Simulation summary

Co in place of Al at the coincident-lattice interface between the Al-terminated (001) face of θ-CuAl2 and the Ta-terminated (0001) face of WC-type TaN (one solute atom per 1.08 nm², matched at 3:15 surface cells, rotated by 15°, TaN strained by 0.1% and -3.7%) was studied in RPBE (remark: not checked against measurements; an idealized interface, with no sites tried inside the TaN; a lower, rearranged form isn't counted), where its segregation energy from a substitutional site in bulk CuAl2 (negative if bound) (most stable site) equals -0.84 eV. Within r²SCAN+rVV10//rev-vdW-DF2, N(CH3)2(a) → CH3NCH2(a) + H(a) on Al-terminated Al3Ta(110) predosed to a coverage of 8.6 O atoms/nm² (1.4 nm² cell) (remark: the same calculation in rev-vdW-DF2 missed its lab check on clean surfaces' barriers; the surface itself rearranges; the layer rearranges into a lower form than its reference; the layer has a lower arrangement that the search missed; counts from the reactant's rearranged layer; the search may have missed a lower arrangement of the layer) is found to have an activation barrier from the adsorbed reactant of 1.75 eV. the reaction Sc(MeCp)3* → Sc(cyclo[C(CH2)CHCHCHCH])(MeCp)2* + H* on Al/Sc-terminated Al3Sc(111) precovered with 3.4 C2H5 per nm² (2.03 nm² cell) was studied in harmonic transition-state theory on r²SCAN+rVV10//rev-vdW-DF2 (remark: the same calculation in rev-vdW-DF2 missed its lab check on clean surfaces' barriers; the surface itself rearranges; the layer rearranges into a higher form than its reference, and a lower one may exist; may be too fast, as any rise to the separated fragments isn't counted), where its log10 of the forward rate constant in s⁻¹ (200 °C) equals 2.2, its log10 of the forward rate constant in s⁻¹ (300 °C) equals 3.9 and its log10 of the forward rate constant in s⁻¹ (400 °C) equals 5.1. an individual Mn adatom on W(110) at +3% (tensile) in-plane biaxial strain was studied in transition-state theory on r²SCAN+rVV10 (remark: not checked against measurements; functionals disagree on its spin), where its rate per path of hopping in the easiest direction (25 °C) equals 2.1e+06 s⁻¹, its rate per path of hopping in the easiest direction (100 °C) equals 3.4e+07 s⁻¹, its rate per path of hopping in the easiest direction (250 °C) equals 8.4e+08 s⁻¹ and its rate per path of hopping in the easiest direction (400 °C) equals 4.9e+09 s⁻¹. Within HSE06 ΔSCF on r²SCAN+rVV10 geometries, an O atom (bonded to C and Si) of intact adsorbed SiPh(OMe)3 on OH-terminated amorphous Al2O3 (7.2 OH nm⁻²) (coverage 0.45 per nm²) (remark: not checked against measurements; one small patch, and a learned potential made the glass; the surface is metastable, as it has a lower form) is found to have a core-level O 1s binding-energy shift (relative to O bonded to C and Si in gaseous SiPh(OMe)3) of 0.17 eV. Within RPBE ΔSCF on r²SCAN+rVV10 geometries, a Si atom (bonded to H and N, and to 3 Ru of the surface) of intact adsorbed SiH3(NMe2) on Ru(0001) surface with a monolayer of hydrogen adsorbed at fcc hollow sites (coverage 0.99 per nm²) (remark: not checked against measurements) is found to have a core-level Si 2p3/2 binding-energy shift (relative to Si bonded to 3 H and N in gaseous SiH3(NMe2), after adding the adsorbate-free surface's work function) of -1.36 eV. the gas-phase abstraction pathway from SiH2I2 + F to SiHI2 + HF was studied in PW6B95-D3(BJ)//ωB97X-D3(BJ), where its reaction enthalpy at 298 K equals -204.4 kJ/mol. Within harmonic transition-state theory on RPBE//rev-vdW-DF2, the reaction MoO2(acac)2* → MoO2(CH3C(O)CC(CH3)O)(acac)* + H* on Mo(110) precovered with 1.1 acac per nm² (1.75 nm² cell, acac: acetylacetonate) (remark: the program warned about an electronic state; the barrier may be far too high, as the path may not begin at the reactant's lowest pose; the search may have missed a lower arrangement of the layer; may be too fast, as any rise to the separated fragments isn't counted) is found to have a log10 of the forward rate constant in s⁻¹ (200 °C) of 7.6, a log10 of the forward rate constant in s⁻¹ (300 °C) of 8.6 and a log10 of the forward rate constant in s⁻¹ (400 °C) of 9.3. La on Hf's site next to W on Hf's site in HfZrO4 (Pc) (polar orthorhombic phase, Hf and Zr in alternate (001) planes, charge -1, spin 1, about C1 symmetry, nucleus: Hf with 7 O at 2.04 to 2.24 Å, 3.48 Å from the atom with the most spin) was studied in r²SCAN on HSE06 geometries (remark: hardly checked against measurements for such a metal; the isotropic part lacks core polarization), where its isotropic ¹⁷⁷Hf hyperfine coupling a equals 7.25 MHz and its axial ¹⁷⁷Hf hyperfine coupling b (A∥ = a + 2b) equals 0.34 MHz. An O atom (bonded to 2 In and 2 Zn; 3.36 Å from the defect) at interstitial H (charge +1; as a hydroxyl; nearest metals Zn at 2.5 Å, Zn at 2.5 Å, In at 2.7 Å, In at 2.7 Å and In at 2.7 Å) in amorphous In-Ga-Zn oxide (In:Ga:Zn = 1:1:2) was studied in r²SCAN (remark: not checked against measurements; a learned potential made the glass; includes a lasting rearrangement of the glass; without the cell's charged background, about 0.2 eV higher per unit of positive charge; with the core hole its sign may differ), where its initial-state O 1s binding-energy shift (relative to its element's mean in the defect-free film) equals -0.13 eV and its initial-state O 1s binding-energy shift (relative to the same atom without the defect) equals 0.03 eV. Within B3LYP-D4/C-PCM, the intermediate of Si-Si bond oxidation by ClO⁻ in water, computed on the Si(SiH3)3-SiH3 cluster model of silicon (3 further explicit waters, etchant at 1 mol/L, multistep oxidation; at this point: with the bond whole) is found to have a Si-Si distance (bond to the leaving group) of 2.354 Å. Within r²SCAN+rVV10, SrTiO3(001) (tetragonal, SrO-terminated), bare before adsorption of 2.5 HBr per nm² (1.21 nm² cell) is found to have a highest occupied level of the slab's upper half (relative to vacuum) of -7.09 eV and a lowest unoccupied level of the slab's upper half (relative to vacuum) of -4.58 eV. A surface Ta atom (bonded to 10 Ta, and to N of the adsorbate; level with the adsorbate-free surface's top heavy atom; one of 3 alike) beside the adsorbed product of the step NH2* → NH* + H* (earlier: NH2 is adsorbed alone) on Ta(110) (clean surface) (coverage 0.81 per nm²) was studied in r²SCAN on r²SCAN+rVV10 geometries (remark: the product may have lower forms), where its Bader charge of Ta (ground state) equals 0.35 e, its Bader charge of Ta (with the core hole, counting its charge) equals -0.36 e and its range of the initial-state Ta 4f7/2 shifts over the like atoms (highest less lowest) equals 0.14 eV. the transition state for gas-phase ligand exchange between WBr5 and TiCl4 to give WBr4Cl and TiBrCl3 (doublet path, step 1 of 2) was studied in ωB97X-D3(BJ), where its magnitude of the imaginary frequency equals 34 cm-1, its total Hirshfeld charge on the first reactant's atoms equals -0.02 e and its net spin population on the first reactant's atoms equals 1.00. the oxidation of the Ge–H bond in the Ge cluster model Ge(GeH3)(OH)2-H by H2O2 in aqueous solution (3 further explicit waters, etchant at 1 mol/L, multistep oxidation) was studied in r²SCAN-D4/SMD//B3LYP-D4 (remark: this method missed its lab check; ωB97M-V's barriers for Ge and SiGe are far above those from measured etch rates), where its Gibbs energy barrier at 25 °C (largest rise from the reactants or any minimum reached first) equals 101.2 kJ/mol and its log10 of the Eyring rate per bond in s⁻¹ (25 °C, 1 mol/L of etchant) equals -4.9. Antimony on the silicon site (SbSi) in orthorhombic NiSi (Pnma, #62) was studied in optB86b-vdW on r²SCAN geometries (remark: not checked against measurements), where its solution energy (against bulk Sb and bulk Si) equals 1.59 eV. Within transition-state theory on r²SCAN+rVV10 with RPBE's prefactor, an isolated Ti adatom on Ni(111) under 1.5% biaxial compressive strain (remark: not checked against measurements) is found to have a rate per path of hopping in the easiest direction (25 °C) of 6.5e+10 s⁻¹ and a rate per path of hopping in the easiest direction (100 °C) of 1.4e+11 s⁻¹. Magnesium on a lattice site (MgSi) in diamond cubic Si (Fd-3m, #227) (charge -2) was studied in r²SCAN + T-matrix (remark: not checked against measurements), where its lowest resonant phonon-scattering frequency (sharp or broad, from the scattering phase shifts) equals 3.2 THz. antipolar orthorhombic (Pbca) HfO2 with La on 6.25% of the cation sites and compensating vacancies on 1.56% of the O sites (clamped to the polar phase's (111) plane at +2% biaxial strain, in its own lowest orientation, one quasi-random Hf30La2O63 cell) was studied in r²SCAN+rVV10, where its mean Bader charge of La equals 2.16 e, its mean Bader charge of Hf equals 2.73 e and its mean Bader charge of O equals -1.37 e. Within r²SCAN+rVV10 with HSE06 band edges, tungsten on the gallium site (WGa) in tetragonal GaAlSb2 (P-4m2, #115) (an ordered alloy) is found to have a zero phonon line (hole capture at charge 0) of 0.68 eV, a relaxation energy (hole capture at charge 0) of 0.06 eV and an emission width at 300 K (hole capture at charge 0) of 0.13 eV. Rhenium on the gallium site (ReGa) in monoclinic Ga2O3 (charge +2, spin 1, on the Ga site with 6 O at a mean 2.00 Å, about C1 symmetry, nucleus: Ga with 6 O at 1.90 to 2.19 Å, 3.18 Å from the atom with the most spin) was studied in r²SCAN on HSE06 geometries (remark: the isotropic part lacks core polarization; in a test radical the isotropic part was over 25% off the all-electron value), where its isotropic ⁶⁹Ga hyperfine coupling a equals 57.3 MHz and its axial ⁶⁹Ga hyperfine coupling b (A∥ = a + 2b) equals 1.70 MHz. Within PBEsol ΔSCF on r²SCAN+rVV10 geometries, a surface O atom (bonded to H and 2 Hf; donating an H bond to O; 0.3 Å below the adsorbate-free surface's top heavy atom) beside reacted HBr (split into Br (on Hf) and H (on O)) on hydroxylated monoclinic HfO2(001), with 7.6 bridging OH per nm² (coverage 0.95 per nm²) (remark: its lab check passed, but had no case like this; other products may be lower) is found to have a core-level O 1s binding energy (from the vacuum level of the adsorbate-free surface, calibrated to one measured line) of 536.25 eV and a core-level O 1s binding-energy shift (relative to the substrate's own line) of 0.84 eV. Within HSE06 ΔSCF, a Hf atom (bonded to 7 O at 2.04 to 2.33 Å; 3.3 Å from the defect's centre; 0.2 Å into the amorphous HfO2 from the interface) at interstitial O (charge 0; 2.2 Å into the amorphous SiO2 from the interface) in a stack of amorphous SiO2 capped with amorphous HfO2 (remark: atoms' shifts narrowly missed their lab check; one small model of the interface; the frozen core made Hf's shifts 21% too large in test molecules) is found to have a core-level Hf 4f binding-energy shift (relative to the same atom without the defect) of 0.15 eV. Within HSE06 ΔSCF on r²SCAN+rVV10 geometries, a C atom (bonded to 3 H and O; one of 3 alike) of intact adsorbed Si(nPr)(OMe)3 on OH-terminated m-ZrO2(-111) (4.5 bridging OH nm⁻²) (coverage 0.75 per nm²) (remark: its lab check passed, but had no case like this; a bond of the surface opens) is found to have a core-level C 1s binding energy (from the vacuum level of the adsorbate-free surface, calibrated to one measured line) of 291.75 eV.